Simulation summary

rev-vdW-DF2 predicts that the reaction Ir(acac)* + H* → Ir* + Hacac* on Al/Ir-terminated IrAl(110) (Hacac: acetylacetone (enol), acac: acetylacetonate) has a Ir-O distance in the transition state (breaking bond) of 3.64 Å, a O-H distance in the transition state (forming bond) of 1.19 Å, a magnitude of the transition state's imaginary frequency (rigid slab) of 1007 cm-1, a net Bader charge on the adsorbate in the transition state of -1.77 e and a zero-point correction to the forward barrier of -0.06 eV.
rev-vdW-DF2 gives the reaction Ir(acac)* → Ir* + acac* on Ir(211) (acac: acetylacetonate) (remark: the saddle is mainly another motion than the bond's breaking) a Ir-O distance in the transition state (breaking bond) of 4.06 Å, a magnitude of the transition state's imaginary frequency (rigid slab) of 59 cm-1, a net Bader charge on the adsorbate in the transition state of -0.50 e and a zero-point correction to the forward barrier of -0.01 eV.